Formula; Symmetry; Theory; E_f [eV atom⁻¹]
Ir5Lu2B4; Fmmm, orthorhombic; SOGGA11; -0.75